Computed values

According to PBEsol, monoclinic HfZr<sub>3</sub>O<sub>8</sub> (hafnium zirconium oxide) in #6 has an a-axis lattice constant of 5.385 Å, a length of lattice vector b of 3.416 Å, a lattice constant c of 7.634 Å, a density of 6.861 g/cm^3, an average nearest-neighbor distance of 2.084 Å and an angle β between the conventional lattice vectors a and c of 90.23 °.